Calculated properties

## tetragonal (P42/nmc) HfO2, clamped to the polar phase's (101) plane at 0% biaxial strain, in its own lowest orientation
DFT-r2SCAN results
remark: not checked against measurements
orientationally averaged ε∞: 4.74

## orthorhombic Pca2_1 Hf0.5Zr0.5O2 with Y and Sc on 6.25% and 6.25% of the cation sites and compensating V_O on 3.12% of the O sites, relaxed lattice parameters and positions (zero stress), one Hf14Zr14Y2Sc2O62 SQS, no configurational averaging
r2SCAN+rVV10 results
remark: not checked against measurements; the polar phase is strongly distorted
orientationally averaged ε∞: 4.78

## Hf0.5Zr0.5O2:Mg (Pca2₁, 3.12% cation-site substitution, 1.56% of O sites vacant for charge balance), relaxed lattice parameters and positions (zero stress), one Zr16Hf15MgO63 SQS, no configurational averaging
DFT-PBEsol results
remark: not checked against measurements
orientationally averaged ε∞: 5.25

## P21/c monoclinic phase of Hf0.5Zr0.5O2 with Er dopants at 12.5% of cation sites and charge-neutralizing O vacancies at 3.12% of sites, relaxed lattice parameters and positions (zero stress), one Hf14Zr14Er4O62 SQS, no configurational averaging
DFT-PBEsol results
remark: not checked against measurements
orientationally averaged ε∞: 4.97

## m-Hf0.5Zr0.5O2 (space group P21/c) with substitutional Y at 3.12% and Ga at 3.12% of cation sites plus charge-compensating vacancies at 1.56% of O sites, relaxed lattice parameters and positions (zero stress), one Hf15Zr15YGaO63 SQS, no configurational averaging
DFT-r2SCAN results
remark: not checked against measurements
orientationally averaged ε∞: 4.63

## P21/c monoclinic phase of Hf0.5Zr0.5O2 with Ba dopants at 6.25% of cation sites and charge-neutralizing O vacancies at 3.12% of sites, relaxed lattice parameters and positions (zero stress), one Hf15Zr15Ba2O62 SQS, no configurational averaging
DFT-HSE06 results
remark: not checked against measurements
orientationally averaged ε∞: 4.35

## polar orthorhombic HfO2 (space group Pca2_1) with 3.12% of the cations replaced by In and 3.12% by Ta, relaxed lattice parameters and positions (zero stress), one Hf30InTaO64 SQS, no configurational averaging
DFT-r2SCAN results
remark: not checked against measurements
orientationally averaged ε∞: 4.73

## monoclinic (P21/c) ZrO2 with Al on 6.25% of the cation sites, Ce on 3.12% of the cation sites and compensating vacancies on 1.56% of the O sites, stress-free, one quasi-random Zr29Al2CeO63 cell
DFT-HSE06 results
remark: not checked against measurements
orientationally averaged ε∞: 4.47

## polar orthorhombic HfO2 with Sn substituting for 12.5% of the cations, relaxed lattice parameters and positions (zero stress), one Hf28Sn4O64 SQS, no configurational averaging
DFT-HSE06 results
remark: not checked against measurements
orientationally averaged ε∞: 4.38

## Hf0.5Zr0.5O2:Sr (Pca2₁, 6.25% cation-site substitution, 3.12% of O sites vacant for charge balance), relaxed lattice parameters and positions (zero stress), one Hf15Zr15Sr2O62 SQS, no configurational averaging
DFT-HSE06 results
remark: not checked against measurements
orientationally averaged ε∞: 4.44

## HfO2:Eu (Pca2₁, 6.25% cation-site substitution, 1.56% of O sites vacant for charge balance), relaxed lattice parameters and positions (zero stress), one Hf30Eu2O63 SQS, no configurational averaging
DFT (LDA) results
remark: not checked against measurements
orientationally averaged ε∞: 5.11

## monoclinic P21/c ZrO2 co-doped with Si (6.25%) and Ce (6.25%) on the cation sublattice, relaxed lattice parameters and positions (zero stress), one Zr28Si2Ce2O64 SQS, no configurational averaging
DFT (LDA) results
remark: not checked against measurements; the monoclinic phase is strongly distorted
orientationally averaged ε∞: 5.29

## tetragonal P42/nmc ZrO2 with Ge substituting 6.25% of the cations, film constrained in plane to the (001) net of the polar phase, biaxially strained by +1%, own lowest-energy orientation, alloy modeled by one Zr30Ge2O64 SQS
DFT-r2SCAN results
remark: not checked against measurements; the tetragonal cell is distorted, and is tetragonal only on average
orientationally averaged ε∞: 4.91

## cation–anion co-doped tetragonal HfO2 (P42/nmc) with Nb on 3.12% of cation sites and N on 1.56% of anion sites, relaxed lattice parameters and positions (zero stress), one Hf31NbO63N SQS, no configurational averaging
DFT (LDA) results
remark: not checked against measurements
orientationally averaged ε∞: 5.33

## Hf0.5Zr0.5O2 in the tetragonal P42/nmc structure with Eu replacing 6.25% of the cations, charge-balanced by vacancies on 1.56% of the O sites, relaxed lattice parameters and positions (zero stress), one Hf15Zr15Eu2O63 SQS, no configurational averaging
r2SCAN+rVV10 results
remark: not checked against measurements
orientationally averaged ε∞: 4.87

## monoclinic P21/c HfO2 co-doped with Ga (12.5%) and Nb (12.5%) on the cation sublattice, relaxed lattice parameters and positions (zero stress), one Hf24Ga4Nb4O64 SQS, no configurational averaging
DFT-PBEsol results
remark: not checked against measurements
orientationally averaged ε∞: 5.20

## tetragonal P42/nmc HfO2 with Ti substituting 12.5% of the cations, film constrained in plane to the (111) net of the polar phase, biaxially strained by -2%, own lowest-energy orientation, alloy modeled by one Hf28Ti4O64 SQS
DFT-PBEsol results
remark: not checked against measurements; the tetragonal cell is distorted, and is tetragonal only on average
orientationally averaged ε∞: 5.34

## ZrO2 in the tetragonal P42/nmc structure with Tm replacing 12.5% of the cations, charge-balanced by vacancies on 3.12% of the O sites, relaxed lattice parameters and positions (zero stress), one Zr28Tm4O62 SQS, no configurational averaging
DFT-r2SCAN results
remark: not checked against measurements
orientationally averaged ε∞: 4.93

## polar orthorhombic (Pca21) ZrO2 with S on 6.25% of the anion sites, fully relaxed Zr32O60S4 supercell
DFT-PBEsol results
remark: not checked against measurements
orientationally averaged ε∞: 6.08

## tetragonal (P42/nmc) Hf0.5Zr0.5O2 with Ba on 3.12% of the cation sites and compensating vacancies on 1.56% of the O sites, clamped to the polar phase's (111) plane at 0% biaxial strain, in its own lowest orientation, one quasi-random Zr16Hf15BaO63 cell
DFT-PBEsol results
remark: not checked against measurements; the tetragonal cell is distorted, and is tetragonal only on average
orientationally averaged ε∞: 5.35

## oxygen-deficient tetragonal HfO2 (P42/nmc), 6.25% of O sites vacant with no charge compensation, fully relaxed Hf32O60 supercell
DFT (LDA) results
remark: not checked against measurements; the tetragonal cell is distorted, and is tetragonal only on average; the gap is narrow, which makes responses unsure
orientationally averaged ε∞: 7.05

## monoclinic P21/c ZrO2 co-doped with Ga (6.25%) and Ta (6.25%) on the cation sublattice, relaxed lattice parameters and positions (zero stress), one Zr28Ga2Ta2O64 SQS, no configurational averaging
DFT-HSE06 results
remark: not checked against measurements
orientationally averaged ε∞: 4.52

## tetragonal (P42/nmc) ZrO2 with Ga on 6.25% of the cation sites, Sc on 6.25% of the cation sites and compensating vacancies on 3.12% of the O sites, stress-free, one quasi-random Zr28Ga2Sc2O62 cell
DFT (LDA) results
remark: not checked against measurements
orientationally averaged ε∞: 5.45

## (La, Ta)-codoped t-ZrO2 (P42/nmc) with dopants on 3.12% and 3.12% of cation sites, respectively, relaxed lattice parameters and positions (zero stress), one Zr30LaTaO64 SQS, no configurational averaging
DFT-r2SCAN results
remark: not checked against measurements
orientationally averaged ε∞: 5.06